Crystal; System; Method; Remark; Result
dissociation of adsorbed SiI3OC(CH3)(CHC(CH3)(O)) into adsorbed SiI2OC(CH3)(CHC(CH3)(O)) and an adsorbed I atom on the Co/Si-terminated (110) surface of CoSi2; -; harmonic transition-state theory on r2SCAN+rVV10//rev-vdW-DF2; "the same calculation in rev-vdW-DF2 missed its lab check on barriers; the saddle has no imaginary mode on a rigid slab"; "log10 of the backward rate constant in s⁻¹ (300 °C, per site at unit coverages) -5.4; log10 of the reaction probability per collision from the gas (300 °C) 0.0"
reaction SiH2I2* → SiH2I* + I* on Co/Si-terminated CoSi(100) precovered with 5.1 I per nm²; surface cell area 1.17 nm²; harmonic transition-state theory on r2SCAN+rVV10//rev-vdW-DF2; "the same calculation in rev-vdW-DF2 missed its lab check on clean surfaces' barriers; the layer rearranges into a higher form than its reference, and a lower one may exist; the search may have missed a lower arrangement of the layer; only an estimate, as no saddle converged; the slab's lower magnetic state isn't used"; log10 of the backward rate constant in s⁻¹ (300 °C, per site at unit coverages) 8.0